compound, symmetry, case, theory, remark, result
CsCl-type ruthenium monosilicide, -, "(110) surface, 12.4 Å thin film", DFT (PBEsol), -, density of states N(E) averaged over approximately E_F ± 0.2 eV 0.313 states/eV per atom
trigonal CaBe2As2, P-3m1, "(11-20) surface, 5.8 Å thin film", DFT (r2SCAN), -, electron affinity χ 3.23 eV
orthorhombic Pt2SnSi, Pmn2_1, "(100) surface, 3.6 Å thin film", DFT (r2SCAN), doubtful: it includes the strain energy of another functional's geometry, E_surf 0.94 J/m²
CsNa3O2, C2/m, "(100) surface, 6.7 Å film", MACE-MPA-0 (machine-learned potential), -, E_surf 0.17 J/m²
K2TiF6, P-3m1, "neutral K vacancy, 27-atom cell, from the pure elements", SevenNet-l3i5 (machine-learned potential), -, formation energy E_f 5.45 eV
orthorhombic K2AgTaS4, Fddd, -, PET-OMat-S (machine-learned potential), -, E_form -1.05 eV/atom
BaSrTiSnO6, F-43m, "Na substituting for Ba, 1 in 4", DFT (r2SCAN), doubtful: it includes the strain energy of another functional's geometry, substitution energy 5.06 eV
orthorhombic tellurium, Cmmm, "(100) surface, 6.8 Å thin film", DFT (r2SCAN), doubtful, density of states N(E) averaged over approximately E_F ± 0.2 eV 0.320 states/eV per atom